{"formula": "Ni3Sn4", "sg": "C2/m", "xc": "PET-OMat-S (machine-learned potential)", "min. optical phonon freq. at Γ (imag. as negative) [cm^-1]": 92.68}
{"formula": "B2NP", "sg": "P-4m2, no. 115", "case": "(001) in-plane biaxial strain of -2%", "xc": "DFT (PBEsol)", "V/N [Å^3/atom]": 8}